DFT results

[r2SCAN] amorphous InGaZnO4, O atom (bonded to 2 Ga and 1 Zn; 3.84 Å from the defect) at an O vacancy holding one H (charge -1; as H on metal; the missing O was bonded to 3 In and 1 Ga; nearest metals In at 1.6 Å, In at 1.8 Å, In at 2.2 Å, Zn at 3.5 Å and Ga at 3.6 Å) (remark: not checked against measurements; a learned potential made the glass; metals trap two of the electrons, and in HSE06 such forms are almost never as stable as charge +1; without the cell's charged background, about 0.2 eV higher per unit of positive charge; with the core hole its sign may differ): initial-state O 1s binding-energy shift (relative to its element's mean in the defect-free film) = 0.47 eV, initial-state O 1s binding-energy shift (relative to the same atom without the defect) = 0.04 eV